PBEsol run on In2Ga2Se3S, 2D form finished: ΔE_mix vs. isostructural 2D InGaS2 and 2D InGaSe2 = 9.825 meV/atom
PBE+D4 run on In2Ga2SeS3, 2D form (remark: doubtful: it includes the strain energy of another functional's geometry) finished: ΔE_mix vs. isostructural 2D InGaS2 and 2D InGaSe2 = 9.754 meV/atom